{"formula": "C4H8CdCl2N8", "sg": "P21/c", "xc": "r²SCAN+rVV10", "dE_g/dP [meV/GPa]": 18.4, "calculated volume deformation potential of the band gap aV [eV]": -0.33, "calculated volume deformation potential of the minimum direct band gap [eV]": -0.76, "bulk modulus B [GPa]": 17.7}
{"formula": "K4Br2ClF", "sg": "Imma", "xc": "r²SCAN+rVV10", "energy separation ΔE to the next valence band [eV]": 0.08}
{"formula": "V2MnRu5", "sg": "I4/mmm", "xc": "r²SCAN", "net spin moment [μB/atom]": 0.38}
{"formula": "AlCo4Sc", "sg": "F-43m", "xc": "r²SCAN", "net spin moment [μB/atom]": 0.99}
{"formula": "SnPuRbI6", "sg": "P312", "xc": "r²SCAN+U", "calculated E_gap [eV]": 1.47}
{"formula": "Pt3Fe2V3", "sg": "Immm", "xc": "r²SCAN", "interband contribution to ε2 at 0.5 eV": 68, "interband contribution to ε2 at 0.75 eV": 51, "interband contribution to ε2 at 1 eV": 35, "interband contribution to ε2 at 1.25 eV": 33, "interband contribution to ε2 at 1.5 eV": 28, "interband contribution to ε2 at 2 eV": 29}
{"formula": "SnGa4Zn4", "sg": "C2/m", "xc": "r²SCAN", "intraband plasma frequency [eV]": 8.27, "root mean square (RMS) electron velocity on the Fermi surface [×10⁵ m/s]": 12.2, "λ × ρ0 [×10⁻¹⁶ Ω m²]": 9.46, "lowest plasma frequency ωp [eV]": 7.08, "ωp,max [eV]": 9.34, "ρ × λ (best axis) [×10⁻¹⁶ Ω m²]": 7.60}
{"formula": "Cu3GeTe4", "sg": "Pmn21", "xc": "r²SCAN+rVV10", "per-atom electron population of the occupied Cu(3d) states": 9.8, "occupied Cu 3d band centre relative to EF [eV]": -2.53, "per-atom electron population of the occupied Ge(4s) states": 1.5, "occupied Ge 4s band centre relative to EF [eV]": -9.35, "per-atom electron population of the occupied Ge(4p) states": 2.5, "per-atom electron population of the occupied Te(5s) states": 1.8}